At the r²SCAN+rVV10+SOC level, ordered MgNi2As0.5P1.5 [Amm2, no. 38] (shear strain of +5.4% between the [100] and [001] directions) shows a density of states within about 0.2 eV of the Fermi level of 0.417 states/eV per atom, an energy relative to the unstrained cell of 4.040 meV/atom and a shear stress of 1.803 GPa.

According to r²SCAN, LaCuGaAl2 [Imm2, no. 44] has a density of states within about 0.2 eV of the Fermi level of 0.263 states/eV per atom, a Drude plasma energy (mean over directions) of 4.425 eV and a resistivity times mean free path, ρλ (mean over directions) of 19.43 10⁻¹⁶ Ω m².

At the r²SCAN level, SrNi2Si2N [I4/mmm, no. 139] ([100] axis strained by +3%, remaining dimensions unchanged) shows a density of states within about 0.2 eV of the Fermi level of 0.335 states/eV per atom, an energy relative to the unstrained cell of 7.108 meV/atom and a uniaxial stress, positive in tension of 5.181 GPa.

At the GGA-PBEsol level, β-WB [Cmcm] (+2.4% uniaxial strain along [010]) shows a density of states within about 0.2 eV of the Fermi level of 0.409 states/eV per atom, a mean Fermi velocity of 6.708 10⁵ m/s, an energy relative to the unstrained cell of 5.913 meV/atom and a uniaxial stress, positive in tension of 7.649 GPa.

According to OFR2, Zr2PdSb3 [P-4m2, no. 115] has a density of states within about 0.2 eV of the Fermi level of 0.508 states/eV per atom.

At the GGA-PBEsol level, TaNb2C2 [Immm] (on the lattice of ZrNb2C2) shows a density of states within about 0.2 eV of the Fermi level of 0.463 states/eV per atom, a Drude plasma energy (mean over directions) of 4.306 eV and a resistivity times mean free path, ρλ (mean over directions) of 13.49 10⁻¹⁶ Ω m².

At the SCAN+rVV10 level, 1T-TaS2 [P-3m1] shows a density of states within about 0.2 eV of the Fermi level of 0.487 states/eV per atom and a mean Fermi velocity of 5.479 10⁵ m/s.

At the HSE12s level, Rb2PdF5 [P4/mmm] (at 5 GPa) shows a density of states within about 0.2 eV of the Fermi level of 0.052 states/eV per atom.

According to LDA, TiNiGa [I4mm, no. 107] has a density of states within about 0.2 eV of the Fermi level of 0.943 states/eV per atom and a mean Fermi velocity of 2.699 10⁵ m/s.

At the HSE level, ScNiSi [P-62m] shows a density of states within about 0.2 eV of the Fermi level of 0.259 states/eV per atom.

According to HSEsol, Pd5GaP [P4/mmm, no. 123] has a density of states within about 0.2 eV of the Fermi level of 0.109 states/eV per atom.

According to GFN1-xTB (tight binding), anti-CdI2-type Ti2O (shear strain of +3% between the [11-20] and [1-100] directions) has a density of states within about 0.2 eV of the Fermi level of 2.281 states/eV per atom, a mean Fermi velocity of 0.796 10⁵ m/s, an energy relative to the unstrained cell of 2.264 meV/atom and a shear stress of 1.979 GPa.

According to SCAN, Sr2Mg2SiGe [P4mm] (-1.5% uniaxial strain along [110]) has a density of states within about 0.2 eV of the Fermi level of 0.052 states/eV per atom, an energy relative to the unstrained cell of 1.613 meV/atom and a uniaxial stress, positive in tension of -1.340 GPa.

At the HSE level, Cu2ZrP2 [P-3m1, no. 164] shows a density of states within about 0.2 eV of the Fermi level of 0.085 states/eV per atom.

According to LDA, ZrNi2Hg3 [P6/mmm, no. 191] has a density of states within about 0.2 eV of the Fermi level of 0.719 states/eV per atom.

At the vdW-DF2 level, PdZnSb2 [P-3m1, no. 164] shows a density of states within about 0.2 eV of the Fermi level of 0.461 states/eV per atom and a mean Fermi velocity of 5.764 10⁵ m/s.

According to WC, La3Sn [Pm-3m, no. 221] has a density of states within about 0.2 eV of the Fermi level of 1.296 states/eV per atom.

According to SOGGA, Ta3Fe [P4/mmm, no. 123] has a density of states within about 0.2 eV of the Fermi level of 0.652 states/eV per atom, a mean Fermi velocity of 4.958 10⁵ m/s, a spin polarisation near the Fermi level of 20.04 % and a largest spin moment on one atom of 0.816 μB.

According to MS-B86bl, ordered Ta0.5Nb0.5Cr2 [F-43m, no. 216] has a density of states within about 0.2 eV of the Fermi level of 0.990 states/eV per atom.

According to HSE12, AuBe [P213] (remark: doubtful: the k-mesh, or the interpolation on it, may be too coarse) has a density of states within about 0.2 eV of the Fermi level of 0.195 states/eV per atom.

At the r²SCAN level, CaCuAgIn [F-43m, no. 216] shows a density of states within about 0.2 eV of the Fermi level of 0.426 states/eV per atom and a mean Fermi velocity of 8.109 10⁵ m/s.

At the r²SCAN level, WTi2Al [P4_2/mmc, no. 131] (constrained to the WMo2Al lattice) shows a density of states within about 0.2 eV of the Fermi level of 1.276 states/eV per atom.

According to LDA, Ti4LiCu [Cmmm, no. 65] has a density of states within about 0.2 eV of the Fermi level of 0.764 states/eV per atom.

According to r²SCAN+SOC, ZrV2Al2 [P4/mbm, no. 127] has a density of states within about 0.2 eV of the Fermi level of 0.844 states/eV per atom.

At the HSE level, GeHf3C3Sn [Pmm2, no. 25] shows a density of states within about 0.2 eV of the Fermi level of 0.322 states/eV per atom.

At the HSE level, Sr4MgAg [P4/mmm, no. 123] (constrained to the Ca4MgAg lattice) shows a density of states within about 0.2 eV of the Fermi level of 0.887 states/eV per atom.

According to HSE, AgPt7Ge2 [Cm, no. 8] (remark: doubtful) has a density of states within about 0.2 eV of the Fermi level of 0.389 states/eV per atom.

At the r²SCAN+SOC level, Mg3RhCu2 [P4/mmm] shows a density of states within about 0.2 eV of the Fermi level of 0.317 states/eV per atom.

According to r²SCAN, CsCl-type LaZn [Pm-3m, no. 221] has a density of states within about 0.2 eV of the Fermi level of 1.016 states/eV per atom and a mean Fermi velocity of 4.029 10⁵ m/s.

At the AM05 level, La2Cu3Ge [Pmm2, no. 25] (constrained to the La2Zn3Ge lattice) shows a density of states within about 0.2 eV of the Fermi level of 0.680 states/eV per atom.

At the PBEsol+SOC level, Ce2O2Se [P-3m1] shows a density of states within about 0.2 eV of the Fermi level of 2.200 states/eV per atom, a largest spin moment on one atom of 0.813 μB and a largest orbital moment on one atom, in size of 0.672 μB.

According to AM05, Sc3Zn2Ga [P-3m1, no. 164] has a density of states within about 0.2 eV of the Fermi level of 0.801 states/eV per atom.